DFT-r2SCAN run on SrV3NSe4 [Pmmn] finished: largest atom-resolved magnetic moment = 1.56 Bohr magnetons, saturation magnetic polarisation Js = 0.00 T, FM stabilisation energy against the most favourable competing order = -20 meV per magnetic atom
DFT-r2SCAN run on orthorhombic ClO2F [No. 19] finished: total magnetic moment per atom = 0.0 μ_B/atom
r²SCAN+rVV10 run on tetragonal Cr4Pd [No. 87] finished: heat of formation = 0.1 eV/atom
DFT-r2SCAN run on rhombohedral HfFe3Co8Ga4 [No. 166] finished: largest atom-resolved magnetic moment = 2.98 Bohr magnetons, saturation magnetic polarisation Js = 1.01 T, magnitude of the spin polarisation of the Fermi-level density of states = 28 %, FM stabilisation energy against the most favourable competing order = 12 meV per magnetic atom
DFT-r2SCAN run on BaBiCuF7 [P-1] (remark: the magnetic order is undecided) finished: total magnetic moment per atom = 0.1 μ_B/atom
DFT-r2SCAN run on tetragonal Co5Rh4Be3 [No. 123] finished: V/N = 11 A^3/atom
r²SCAN+rVV10 run on Hg2SnSiAs4 [I-4] finished: crystal density = 6.80 g/cm3, decomposition energy (negative if stable) = 31 meV per atom, crystal binding energy relative to isolated atoms = 2.79 eV/atom, electronic density of states at the Fermi level N(EF) = 0.00 per eV per atom
DFT-PBEsol run on tetragonal V2PdZn [No. 123] finished: total magnetic moment per atom = 0.0 μ_B/atom
r²SCAN+DMFT at 600 K with a fixed double counting, paramagnetic run on hexagonal Nb3V2N6 [No. 193], double counting: fixed, bands: r2scan, kelvin: 600 finished: calculated paramagnetic-phase band gap from dynamical mean-field theory = 0.0 eV, m*/m_DFT from DMFT = 1.37, maximum single-axis long-lived local moment of the paramagnetic phase from DMFT = 0.33 Bohr magnetons, largest DMFT instantaneous on-site magnetic moment (z component) = 1.70 Bohr magnetons
DFT-r2SCAN run on monoclinic Sc2MoO5 [No. 15] finished: heat of formation = -3.1 eV/atom
DFT-r2SCAN run on monoclinic Ca3La2N4 [No. 15] finished: V/N = 19 A^3/atom
DFT-r2SCAN run on rhombohedral La2MoO6 [No. 148] finished: crystal density = 6.10 g/cm3, decomposition energy (negative if stable) = 158 meV per atom, crystal binding energy relative to isolated atoms = 6.41 eV/atom